{"compound": "Ag2GeHgSTe3", "space_group": "P1", "method": "PBEsol", "mixing energy relative to Ag2HgGeTe4 and Ag2HgGeS4 in the I-4 structure [meV per atom]": 13.64}
{"compound": "Ag2GeHgS3Te", "space_group": "P1", "method": "PBE0", "remark": "doubtful: it includes the strain energy of another functional's geometry", "mixing energy relative to Ag2HgGeTe4 and Ag2HgGeS4 in the I-4 structure [meV per atom]": 20.66}